First-principles data

formula & symmetry & expt. & functional & result \\
\hline
Mg$_2$In$_3$ & P4/m, #83 & - & r²SCAN & volumetric mass density 5.58 g/cc; cohesive energy (E$_{coh}$) 2.23 eV atom⁻¹; density of states at the Fermi level 0.362 per eV per atom \\
GeAs$_4$Te$_7$ & P3m1, #156 & - & optB86b-vdW & volumetric mass density 6.40 g/cc; energy relative to competing phases 45 meV/atom; density of states at the Fermi level 0.07 per eV per atom \\
Na$_2$TiO$_3$ & Cmcm, #63 & Na2TiO3 (phase not stated): density = 3.19 g/cm³ & r²SCAN & volumetric mass density 3.09 g/cc; cohesive energy (E$_{coh}$) 5.18 eV atom⁻¹ \\
Li$_2$Rh$_2$Be$_{15}$ & P$\bar{6}$m2, #187 & - & GGA-PBE & volumetric mass density 3.41 g/cc; energy relative to competing phases -8 meV/atom; cohesive energy (E$_{coh}$) 3.96 eV atom⁻¹; density of states at the Fermi level 0.22 per eV per atom \\
Fe2Sn3Sb & Fmm2 & - & GGA-PBE & volumetric mass density 8.40 g/cc; energy relative to competing phases 58 meV/atom; cohesive energy (E$_{coh}$) 3.62 eV atom⁻¹; density of states at the Fermi level 0.55 per eV per atom \\
TlCaZrF$_7$ & Cmcm, #63 & - & r²SCAN & volumetric mass density 4.76 g/cc; energy relative to competing phases 2 meV/atom; cohesive energy (E$_{coh}$) 5.32 eV atom⁻¹ \\
BST50 & P4mm, #99 & - & r²SCAN & volumetric mass density 5.57 g/cc; energy relative to competing phases 7 meV/atom; cohesive energy (E$_{coh}$) 6.45 eV atom⁻¹ \\
MnFe$_3$Co$_4$ & Im$\bar{3}$m, #229 & - & GGA-PBE & volumetric mass density 8.20 g/cc; energy relative to competing phases -10 meV/atom; cohesive energy (E$_{coh}$) 4.90 eV atom⁻¹; density of states at the Fermi level 0.39 per eV per atom \\
iodine & Cmce, #64 & I (I2 molecular solid, Cmce): density = 4.93 g/cm³ (298 K); I (orthorhombic, Cmce): cohesive energy = 1.11 eV per atom & GGA-PBE & volumetric mass density 4.09 g/cc; energy relative to competing phases 0 meV/atom; cohesive energy (E$_{coh}$) 1.31 eV atom⁻¹ \\
Y$_4$N$_3$ & Pm$\bar{3}$m, #221 & - & r²SCAN & volumetric mass density 5.62 g/cc; cohesive energy (E$_{coh}$) 5.99 eV atom⁻¹; density of states at the Fermi level 0.36 per eV per atom \\
rhombohedral lead zirconium oxide & R3m, #160 & PbZrO3 (Pbam): density = 8.3 g/cm³ & vdW-DF-cx & volumetric mass density 7.90 g/cc; energy relative to competing phases 18 meV/atom \\
V5O4(PO4)2 & P-1 & - & r²SCAN & volumetric mass density 4.20 g/cc; energy relative to competing phases 46 meV/atom; cohesive energy (E$_{coh}$) 5.91 eV atom⁻¹ \\
Fe$_2$ReCl$_{10}$ & C2/m, #12 & - & r2SCAN+U+rVV10 & volumetric mass density 3.53 g/cc \\
NaSrP & P6$_3$mc, #186 & - & GGA-PBE & volumetric mass density 3.05 g/cc; energy relative to competing phases 84 meV/atom; cohesive energy (E$_{coh}$) 2.80 eV atom⁻¹ \\
AuPdRbCl₄ & #15 & - & r²SCAN & volumetric mass density 4.44 g/cc; energy relative to competing phases 29 meV/atom; cohesive energy (E$_{coh}$) 2.96 eV atom⁻¹ \\
EuPd$_2$As$_2$ & I4/mmm, #139 & - & r²SCAN & volumetric mass density 8.85 g/cc; energy relative to competing phases -6 meV/atom; cohesive energy (E$_{coh}$) 4.10 eV atom⁻¹; density of states at the Fermi level 0.49 per eV per atom \\